a-InGaZnO4, O atom (bonded to 1 In, 1 Ga and 2 Zn; 3.09 Å from the defect) at an O vacancy (charge 0; the missing O was bonded to 2 Ga and 1 Zn; nearest metals Ga at 1.1 Å, Zn at 2.1 Å, Ga at 2.8 Å, Ga at 3.0 Å and Ga at 3.2 Å) by LAK on r2SCAN geometries (remark: such values missed their lab check; a learned potential made the glass) -> ¹⁷O quadrupole coupling constant (C_Q) 4.28 MHz
non-crystalline In–Ga–Zn oxide with [In]:[Ga]:[Zn] = 2:3:1, O atom (bonded to 1 In, 1 Ga and 2 Zn; 3.52 Å from the defect) at interstitial H (charge +1; as a hydroxyl; nearest metals Ga at 2.4 Å, Ga at 2.5 Å, Ga at 2.8 Å, Ga at 2.8 Å and In at 3.2 Å) by r2SCAN meta-GGA (remark: such values missed their lab check; a learned potential made the glass) -> ¹⁷O quadrupole coupling constant (C_Q) 3.16 MHz, electric field gradient asymmetry parameter 0.89
amorphous In-Ga-Zn oxide (In:Ga:Zn = 1:4:1), O atom (bonded to 1 In and 2 Ga at 1.81 to 2.15 Å), defect-free, quenched sample 1 by r2SCAN meta-GGA (remark: such values missed their lab check; a learned potential made the glass) -> ¹⁷O quadrupole coupling constant (C_Q) 5.10 MHz, electric field gradient asymmetry parameter 0.42
non-crystalline In–Ga–Zn oxide with [In]:[Ga]:[Zn] = 1:3:2, O atom (bonded to 1 In, 2 Ga and 1 Zn; 2.79 Å from the defect) at interstitial H (charge -1; as H on metal; nearest metals In at 1.8 Å, Ga at 2.7 Å, Ga at 2.7 Å, Zn at 2.8 Å and Zn at 2.9 Å) by HSE06 on r2SCAN geometries (remark: such values missed their lab check; a learned potential made the glass; usually not the lowest form at this charge) -> ¹⁷O quadrupole coupling constant (C_Q) -2.37 MHz
non-crystalline In–Ga–Zn oxide with [In]:[Ga]:[Zn] = 1:1:2, O atom (bonded to 2 In, 1 Ga and 1 Zn; to 2 In and 2 Zn without the defect; 3.55 Å from the defect) at interstitial H (charge -1; as a hydroxyl; nearest metals Zn at 2.4 Å, Zn at 2.5 Å, In at 2.7 Å, Zn at 2.8 Å and Zn at 3.3 Å) by LAK on r2SCAN geometries (remark: such values missed their lab check; a learned potential made the glass; metals trap two of the electrons, and in HSE06 such forms are almost never as stable as charge +1; includes a lasting rearrangement of the glass) -> ¹⁷O quadrupole coupling constant (C_Q) -0.90 MHz
non-crystalline In–Ga–Zn oxide with [In]:[Ga]:[Zn] = 10:1:1, O atom (bonded to 3 In; to 4 In without the defect; 3.33 Å from the defect) at an O vacancy holding one H (charge -1; as H on metal; the missing O was bonded to 3 In; nearest metals In at 2.1 Å, In at 2.2 Å, In at 2.3 Å, In at 2.6 Å and In at 3.6 Å) by HSE06 on r2SCAN geometries (remark: such values missed their lab check; a learned potential made the glass; it may ionize in a larger cell; metals trap two of the electrons, and in HSE06 such forms are almost never as stable as charge +1) -> ¹⁷O quadrupole coupling constant (C_Q) 3.88 MHz
non-crystalline In–Ga–Zn oxide with [In]:[Ga]:[Zn] = 2:2:1, O atom (bonded to 2 Ga and 1 Zn; 3.62 Å from the defect) at interstitial H (charge -1; as H on metal; nearest metals In at 1.7 Å, Ga at 2.5 Å, Ga at 2.6 Å, Ga at 3.3 Å and Ga at 3.3 Å) by HSE06 on r2SCAN geometries (remark: such values missed their lab check; a learned potential made the glass; the structure isn't a minimum in HSE06; usually not the lowest form at this charge) -> ¹⁷O quadrupole coupling constant (C_Q) 5.67 MHz
amorphous In-Ga-Zn oxide (In:Ga:Zn = 4:1:1), O atom (bonded to 3 In and 1 Zn; 2.99 Å from the defect) at interstitial H (charge -1; as H on metal; nearest metals In at 1.9 Å, In at 2.1 Å, In at 2.9 Å, In at 3.0 Å and Zn at 3.4 Å) by HSE06 on r2SCAN geometries (remark: such values missed their lab check; a learned potential made the glass; usually not the lowest form at this charge) -> ¹⁷O quadrupole coupling constant (C_Q) 2.67 MHz
non-crystalline Ga-Zn oxide of metal composition Ga:Zn = 1:1, O atom (of a hydroxyl; neighbours Ga at 1.93 Å (which has 5 O), Zn at 2.05 Å (5 O); H at 0.988 Å; 0.99 Å from the defect) at interstitial H (charge -1; as a hydroxyl; nearest metals Ga at 2.4 Å, Ga at 2.5 Å, Zn at 2.5 Å, Ga at 2.7 Å and Ga at 2.9 Å) by LAK on r2SCAN geometries (remark: such values missed their lab check; a learned potential made the glass; metals trap two of the electrons, and in HSE06 such forms are almost never as stable as charge +1; includes a lasting rearrangement of the glass) -> ¹⁷O quadrupole coupling constant (C_Q) -5.15 MHz, electric field gradient asymmetry parameter 0.44
non-crystalline In–Ga–Zn oxide with [In]:[Ga]:[Zn] = 3:1:2, O atom (bonded to 3 In and 1 Zn; 2.71 Å from the defect) at an O vacancy holding one H (charge +1; as H on metal; the missing O was bonded to 3 In; nearest metals In at 2.0 Å, In at 2.3 Å, In at 2.5 Å, Zn at 3.6 Å and In at 3.7 Å) by r2SCAN meta-GGA (remark: such values missed their lab check; a learned potential made the glass) -> ¹⁷O quadrupole coupling constant (C_Q) -1.91 MHz, electric field gradient asymmetry parameter 0.60
non-crystalline In–Ga–Zn oxide with [In]:[Ga]:[Zn] = 4:2:3, O atom (bonded to 2 In, 1 Ga and 1 Zn; 2.86 Å from the defect) at an O vacancy holding two H (charge +2; as one H on metal and a hydroxyl; the missing O was bonded to 1 In, 1 Ga and 2 Zn; nearest metals Ga at 1.8 Å, Zn at 2.1 Å, In at 2.5 Å, Zn at 2.9 Å and Zn at 3.5 Å) by r2SCAN meta-GGA (remark: such values missed their lab check; a learned potential made the glass; the sign means little, as η is near 1) -> ¹⁷O quadrupole coupling constant (C_Q) 2.92 MHz, electric field gradient asymmetry parameter 0.91
non-crystalline In-Zn oxide of metal composition In:Zn = 2:1, O atom (bonded to 2 In and 2 Zn; 2.86 Å from the defect) at an O vacancy holding one H (charge +1; as H on metal; the missing O was bonded to 2 In and 2 Zn; nearest metals In at 2.1 Å, Zn at 2.2 Å, Zn at 2.6 Å, In at 2.6 Å and Zn at 3.3 Å) by LAK on r2SCAN geometries (remark: such values missed their lab check; a learned potential made the glass) -> ¹⁷O quadrupole coupling constant (C_Q) -1.18 MHz
non-crystalline In–Ga–Zn oxide with [In]:[Ga]:[Zn] = 2:1:1, O atom (bonded to 3 In and 1 Zn at 2.06 to 2.29 Å), pristine, quenched model 5 by LAK on r2SCAN geometries (remark: such values missed their lab check; a learned potential made the glass; the sign means little, as η is near 1) -> ¹⁷O quadrupole coupling constant (C_Q) 2.84 MHz
a-In2O3, O atom (bonded to 4 In; 3.08 Å from the defect) at an O vacancy (charge +2; the missing O was bonded to 3 In; nearest metals In at 2.1 Å, In at 2.1 Å, In at 2.3 Å, In at 3.5 Å and In at 3.6 Å) by HSE06 on r2SCAN geometries (remark: such values missed their lab check; a learned potential made the glass; includes a lasting rearrangement of the glass) -> ¹⁷O quadrupole coupling constant (C_Q) 2.65 MHz